DFT results

When ZrTeSe2 (P21/m) is calculated with r²SCAN+rVV10, the reflectivity (450 nm) is 37 %, the reflectivity (550 nm) is 39 %, the reflectivity (633 nm) is 42 % and the reflectivity (650 nm) is 43 %.

When CaPd6Ga12 (#166) is calculated with r2SCAN, the reflectivity (450 nm) is 67 %, the reflectivity (550 nm) is 64 %, the reflectivity (633 nm) is 65 % and the reflectivity (650 nm) is 65 %.

We ran r2SCAN on Cu5AgZn6 (#65) and found that its reflectivity (450 nm) is 56 %, its reflectivity (550 nm) is 57 %, its reflectivity (633 nm) is 86 % and its reflectivity (650 nm) is 91 %.

When Sr2Au4ZnAl3 (#115) is calculated with r2SCAN, the reflectivity (450 nm) is 69 %, the reflectivity (550 nm) is 69 %, the reflectivity (633 nm) is 68 % and the reflectivity (650 nm) is 69 %.

We ran r2SCAN on MgAg6Zn6 (#71) and found that its reflectivity (450 nm) is 75 %, its reflectivity (550 nm) is 79 %, its reflectivity (633 nm) is 79 % and its reflectivity (650 nm) is 79 %.

When In8IrO8 (Fm-3m) is calculated with r2SCAN, the reflectivity (450 nm) is 27 %, the reflectivity (550 nm) is 19 %, the reflectivity (633 nm) is 15 % and the reflectivity (650 nm) is 16 %.

We ran r2SCAN on La3Mg2In (#123) and found that its reflectivity (450 nm) is 57 %, its reflectivity (550 nm) is 58 %, its reflectivity (633 nm) is 57 % and its reflectivity (650 nm) is 57 %.

We ran r2SCAN on Zr6FeSi2 (#189) and found that its reflectivity (450 nm) is 49 %, its reflectivity (550 nm) is 53 %, its reflectivity (633 nm) is 55 % and its reflectivity (650 nm) is 56 %.